Simulation summary

1. MgCu3S3Te (P3m1): PET-OMat-S (machine-learned potential) bulk modulus B 64 GPa
2. Hf$_{3}$Zr$_{2}$TaN$_{6}$ (P3m1, trigonal): PET-OMAD-S (machine-learned potential) bulk modulus B 252 GPa
3. Cs$_{2}$NaSbBr$_{6}$ (Fm-3m, cubic): BEEF-vdW bulk modulus B 15 GPa
4. KIrTe$_{2}$ (P-3m1, trigonal): DFT-PBEsol bulk modulus B 50 GPa
5. Cu$_{3}$Li (Pm-3m, cubic): DFT-PBEsol bulk modulus B 108 GPa
6. Ca$_{5}$Pt$_{2}$Sn (I4/mcm, tetragonal): DFT-r2SCAN bulk modulus B 43 GPa
7. Cs$_{2}$CeBr$_{6}$ (P-3m1, trigonal): DFT-HSE06 bulk modulus B 8 GPa
8. kotulskite (palladium monotelluride) (P6$_{3}$/mmc, hexagonal): BEEF-vdW bulk modulus B 87 GPa
9. SrY$_{3}$Mg$_{4}$ (P4/mmm, tetragonal): PET-OMat-S (machine-learned potential) bulk modulus B 35 GPa
10. Cd3HgS2Te2 (Pm): MACE-MPA-0 (machine-learned potential) bulk modulus B 40 GPa
11. Co$_{2}$TaAl (P4/mmm, tetragonal): DFT-PBEsol bulk modulus B 218 GPa
12. Fe$_{3}$Pd$_{8}$ (C2/m, monoclinic): EAM (force field) bulk modulus B 198 GPa
13. rock salt yttrium nitride: DFT-r2SCAN bulk modulus B 170 GPa
14. Ta$_{5}$CoSi$_{2}$ (P-4m2, tetragonal), on the lattice of V5CoSi2: PET-OMat-S (machine-learned potential) bulk modulus B 516 GPa
15. nickel monoaluminide (P2$_{1}$3, cubic): DFT-PBEsol bulk modulus B 167 GPa [experiment: NiAl (Pm-3m): bulk modulus = 166 GPa]
16. La3RuAl (Fmmm): PET-OMat-S (machine-learned potential) bulk modulus B 50 GPa
17. CdGaBiTe (R3m, rhombohedral): PET-OMAD-S (machine-learned potential) bulk modulus B 40 GPa
18. HfWN (P4/nmm, tetragonal): DFT-PBEsol bulk modulus B 288 GPa
19. KLaBr$_{4}$ (P4/mmm, tetragonal): DFT-HSE06 bulk modulus B 24 GPa
20. NbRu$_{2}$Zn (Fm-3m, cubic): DFT-r2SCAN bulk modulus B 236 GPa
21. HgZrF$_{6}$ (P-31c, trigonal): SevenNet-l3i5 (machine-learned potential) bulk modulus B 10 GPa
22. Pb$_{2}$SnS$_{3}$ (Immm, orthorhombic), started as Imm2: SevenNet-0 (machine-learned potential) bulk modulus B 50 GPa
23. Fe$_{2}$AuPdNi$_{4}$ (P4/mmm, tetragonal): SevenNet-0 (machine-learned potential) bulk modulus B 124 GPa
24. Gd$_{3}$Co$_{2}$Zn (P4/mmm, tetragonal): PET-OMat-S (machine-learned potential) bulk modulus B 58 GPa
25. FePdNi (I4mm, tetragonal): DFT-PBEsol bulk modulus B 206 GPa
26. Na2MgH4 (I4/mmm): DFT-r2SCAN bulk modulus B 33 GPa
27. Ca$_{2}$MgAsN (P4/mmm, tetragonal): SOGGA bulk modulus B 73 GPa
28. Zr$_{4}$FeNi (I422, tetragonal): DFT-r2SCAN bulk modulus B 120 GPa
29. Pb$_{2}$Sn$_{2}$SeS$_{3}$ (Cmmm, orthorhombic): DFT-PBEsol bulk modulus B 59 GPa
30. BaCaAsH (P6$_{3}$mc, hexagonal): DFT-r2SCAN bulk modulus B 32 GPa
31. Cu$_{2}$SiSe$_{3}$ (Cm, monoclinic), Cm order with 50% unlike pairs: PET-OMAD-S (machine-learned potential) bulk modulus B 68 GPa
32. Pt$_{4}$NiCu$_{5}$ (C2/m, monoclinic): EAM (force field) bulk modulus B 178 GPa